pristine W(110), surface W atom (bonded to 10 W, and to C of the adsorbate; 0.1 Å above the adsorbate-free surface's top heavy atom; one of 3 alike) beside reacted AlMe2(OiPr) (split into C4H10AlO (on W) and CH3 (on W)), areal coverage of 0.88 per square nanometer by r2SCAN ΔSCF on r2SCAN+rVV10 geometries (remark: its lab check passed, but had no case like this; other products may be lower) → Fermi-referenced W 4f7/2 XPS binding energy calibrated to a single measured peak 31.25 eV, XPS chemical shift of W 4f7/2 from the substrate component -0.14 eV, W 4f7/2 XPS shift due to initial-state effects, measured from the substrate's own peak 0.04 eV, W 4f7/2 core-level shift from the substrate line (final-state part only) -0.18 eV